Calculated properties

[DFT (r2SCAN)] AgZn₃Ga₄ [C2/m]: spectral width of the indefinite-permittivity range = 0.00 eV, absorptive part ε2 of the interband dielectric function averaged from 800 to 2500 nm = 79
[DFT (r2SCAN)] YMgInSn [Pmmm]: spectral width of the indefinite-permittivity range = 0.00 eV, absorptive part ε2 of the interband dielectric function averaged from 800 to 2500 nm = 28
[DFT (r2SCAN)] LaY₃Al₂ [Pmc2₁]: spectral width of the indefinite-permittivity range = 0.00 eV, absorptive part ε2 of the interband dielectric function averaged from 800 to 2500 nm = 40
[DFT (r2SCAN)] Nb4SiC2S [P-6m2]: spectral width of the indefinite-permittivity range = 0.00 eV, absorptive part ε2 of the interband dielectric function averaged from 800 to 2500 nm = 45
[DFT (r2SCAN)] Y₂ScCu [P4mm]: spectral width of the indefinite-permittivity range = 0.00 eV, absorptive part ε2 of the interband dielectric function averaged from 800 to 2500 nm = 35
[DFT (r2SCAN)] LaZn3Ga3 [P21/m]: spectral width of the indefinite-permittivity range = 0.00 eV, absorptive part ε2 of the interband dielectric function averaged from 800 to 2500 nm = 47
[DFT (r2SCAN)] NiPdGe [P4/nmm]: spectral width of the indefinite-permittivity range = 0.00 eV, absorptive part ε2 of the interband dielectric function averaged from 800 to 2500 nm = 37
[DFT (r2SCAN)] Hf₃GeN₂ [P6₃/mmc]: spectral width of the indefinite-permittivity range = 0.00 eV, absorptive part ε2 of the interband dielectric function averaged from 800 to 2500 nm = 43